Crystal  Symmetry  Method  Result
Mn2C  Pbcn  r2SCAN  average QTAIM charge of Mn 0.77 e; average QTAIM charge of C -1.53 e
NiMnTe4  P2/m  r2SCAN+rVV10  density of states at the Fermi level 0.42 per eV per atom
NaInCl2F2  P2/c  r2SCAN  ΔE(VB1–VB2) 0.21 eV
Sr5Ca2Sn3N2  Cmmm  r2SCAN  imaginary dielectric function ε_2 (interband only) at 3 eV 12; imaginary dielectric function ε_2 (interband only) at 5 eV 4.6
V2RhGe  P21/m  r2SCAN  atomic volume 13.7 Å3/atom
Co4NiRh  P-1  r2SCAN  EFG V_zz (Ni) 1.88 ×10²¹ V/m²; η_Q(Ni) 0.31; abs(C_Q) for Ni 7.37 MHz; highest ν_NQR(Ni) 3.74 MHz; EFG V_zz (Rh) 1.13 ×10²¹ V/m²; η_Q(Rh) 0.88
C13H12ClNO3S  P-1  r2SCAN+rVV10  EFG V_zz (N) -9.36 ×10²¹ V/m²; η_Q(N) 0.38; abs(C_Q) for N 4.63 MHz; highest ν_NQR(N) 3.91 MHz; EFG V_zz (S) 4.52 ×10²¹ V/m²; η_Q(S) 0.22
RbAuBr2  R-3m  r2SCAN+rVV10 shifted to the HSE06 gap  E_onset (direct absorption, α = 1/μm) 5.04 eV; computed absorption onset energy minus bandgap 0.56 eV; E_onset (direct absorption, α = 10/μm) 5.65 eV; α_dir(589 nm) 0.00 per μm; theoretical maximum power conversion efficiency of a 0.5 μm thick solar cell from direct absorption 0.0 %